With HISS, we obtain for Mo5Sn in Cmmm (on the lattice of Ta5Sn) a calculated band-gap energy of 0.00 eV.

With LDA (VWN), we obtain for trigonal tin bismuth sulfide (SnBi4S7) in P-3m1 (-2.4% uniaxial strain parallel to [11-20]) a calculated band-gap energy of 0.49 eV.

With vdW-DF-C09, we obtain for tetragonal AgAuC2Ir2Lu4 in I4/mmm (sheared by +2.25% between the [100] and [001] axes) a calculated band-gap energy of 0.00 eV.

Calculations on NbPd2Cu in P4/mmm with PBEsol+SOC yield a calculated band-gap energy of 0.00 eV.